{"compound": "SrSmInSeS3", "space_group": "Pnma", "method": "HSE06", "remark": "4f levels left out", "calculated energy gap [eV]": 3.1}
{"compound": "NiAl2O", "space_group": "I-4m2", "method": "r2SCAN", "E_f [eV/atom]": -1.5}
{"compound": "tetragonal Mg7O12Zn5", "space_group": "P4/mmm", "method": "HSE06 with spin-orbit coupling where it matters, at 300 K", "electron density-of-states effective mass (HSE06) [mₑ]": 0.31}
{"compound": "hexagonal CuGa3O5", "space_group": "P-6m2", "method": "r²SCAN+U+rVV10", "calculated density [g/cm^3]": 6.13, "formation energy ΔE_cp relative to the most competing phases [meV atom⁻¹]": 66}
{"compound": "rhombohedral CHf3N4Y2", "space_group": "R-3m", "method": "r2SCAN", "calculated density [g/cm^3]": 10.13, "formation energy ΔE_cp relative to the most competing phases [meV atom⁻¹]": 0, "atomization energy per atom [eV/atom]": 7.26, "DOS at the Fermi level [per eV per atom]": 0.18}
{"compound": "monoclinic BiKNa11Nb3O16", "space_group": "Cm", "method": "HSE06", "calculated energy gap [eV]": 4.0}
{"compound": "tetragonal AgCaN", "space_group": "I4/mmm", "method": "r2SCAN", "calculated density [g/cm^3]": 4.88, "formation energy ΔE_cp relative to the most competing phases [meV atom⁻¹]": 102, "atomization energy per atom [eV/atom]": 3.72}
{"compound": "LiThCu4", "space_group": "P63mc", "system": "(0001) surface", "method": "r2SCAN", "surface formation energy [J m⁻²]": 1.4}